[AM05] Ba5Bi2OSe [P4/mmm, tetragonal], Sb_Se defect, 1 out of 4 (remark: doubtful: it includes the strain energy of another functional's geometry): substitution energy = 2.13 eV
[r2SCAN] rutile GeO2 [P42/mnm, tetragonal], Br_O defect, 1 out of 16: substitution energy = 7.39 eV
[PET-OMAD-S (machine-learned potential)] ordered SnS1.5Te0.5 [P1, triclinic], As_Te defect (site 1 of 2), 1 out of 4 (remark: doubtful: it includes the strain energy of another functional's geometry): substitution energy = 0.67 eV
[SOGGA] FePSe [P21/c, monoclinic], Te_P defect, 1 out of 12 (remark: doubtful: it includes the strain energy of another functional's geometry): substitution energy = 1.32 eV